With PBEsol, we obtain for ZrMo3Ga2C2 in P3m1 a density of states within about 0.2 eV of the Fermi energy of 0.455 states/eV per atom, an isotropic shear modulus μ (Hill approximation) of 106.8 GPa, a Young's modulus (Voigt–Reuss–Hill average) of 270.0 GPa, a c11 of 314.7 GPa, a c12 of 107.0 GPa and a c13 of 146.9 GPa.
Calculations on CaCoPH in R3̄m, No. 166 with HSE06 yield a softest optical mode frequency at q = 0 (negative if unstable) of 97.10 cm⁻¹.